[DFT-r2SCAN] monoclinic Au4Ba2SiGeS4Se4 [P2]: ΔHf = -0.89 eV atom⁻¹
[DFT-r2SCAN] trigonal Ti2ScCaBa2O9 [P-3m1]: ΔHf = -3.28 eV atom⁻¹
[rVV10] C7NH3S [P1]: ΔHf = -0.03 eV atom⁻¹
[DFT-HSE06] orthorhombic Sn2Pb8S8TeSe [Amm2]: ΔHf = -0.47 eV atom⁻¹
[PET-OMAD-S (machine-learned potential)] monoclinic Sc4Te3S9 [Cm] (remark: doubtful: it includes the strain energy of another functional's geometry): ΔHf = -1.09 eV atom⁻¹
[DFT-PBEsol] monoclinic Sn2CdPbSe2S2 [C2/m]: ΔHf = -0.47 eV atom⁻¹
[DFT-HSE06] monoclinic Ir-Ni-Pt compound Ir16NiPt [C2/m]: ΔHf = 0.04 eV atom⁻¹
[DFT-PBEsol] hexagonal Sc-Rh-In compound Sc3Rh2In3 [P-62m]: ΔHf = -0.70 eV atom⁻¹
[DFT-r2SCAN] orthorhombic Fe5Co6Si (iron cobalt silicide) [Immm]: ΔHf = -0.29 eV atom⁻¹
[DFT-HSE06] orthorhombic Mg-Sc-Cu compound MgSc5Cu6 [Immm]: ΔHf = -0.25 eV atom⁻¹
[DFT-HSE06] tetragonal Ta-Al compound Ta2Al [I4/mcm] (remark: doubtful: it includes the strain energy of another functional's geometry): ΔHf = -0.24 eV atom⁻¹; vs measured: Ta2Al (P42/mnm): formation enthalpy = -34.2 kJ/mol, or -0.118 eV/atom (298 K, Knudsen effusion mass spectrometry)
[DFT-HSE06] monoclinic ZrSi2O6 [C2/c]: ΔHf = -3.12 eV atom⁻¹
[DFT-PBEsol] tetragonal Zn4SSeTe2 [I-42m]: ΔHf = -0.53 eV atom⁻¹
[MS2] V3GaIn2C3Ge3, two-dimensional (2D) nanosheet (remark: doubtful: it includes the strain energy of another functional's geometry): ΔHf = 0.34 eV atom⁻¹
[PET-OMat-S (machine-learned potential)] tetragonal BaFe2Si2 (barium iron silicide) [I4/mmm]: ΔHf = -0.30 eV atom⁻¹
[rVV10] Ag2RhBr6 [P-31m]: ΔHf = -0.61 eV atom⁻¹
[DFT-r2SCAN] RbNa2AsCl6 [R-3]: ΔHf = -1.59 eV atom⁻¹
[rSCAN] monoclinic Ge2SnF8 [C2/m] (remark: doubtful: it includes the strain energy of another functional's geometry): ΔHf = -2.44 eV atom⁻¹
[SevenNet-l3i5 (machine-learned potential)] MgLa2Y [I-4m2]: ΔHf = -0.01 eV atom⁻¹
[DFT (LDA)] orthorhombic Co-Cu-Al compound Co2Cu5Al [Pmm2] (remark: doubtful: it includes the strain energy of another functional's geometry): ΔHf = 0.03 eV atom⁻¹
[DFT (LDA)] Cd8SeTe7 [Pmm2] (remark: doubtful: it includes the strain energy of another functional's geometry): ΔHf = -0.29 eV atom⁻¹
[r2SCAN+SOC] tetragonal Ag-In compound Ag8In [I4/mmm] (remark: doubtful: it includes the strain energy of another functional's geometry): ΔHf = -0.02 eV atom⁻¹
[DFT-r2SCAN] YScO2 [R-3m]: ΔHf = -3.18 eV atom⁻¹
[DFT-r2SCAN] Hf2SnN4 [Cmcm]: ΔHf = -1.12 eV atom⁻¹